Calculated properties

According to r2SCAN+rVV10, an isolated sheet of GeBi2Te4 (space group R-3m) (2 monolayers) has a cleaving energy of 0.3 J m⁻².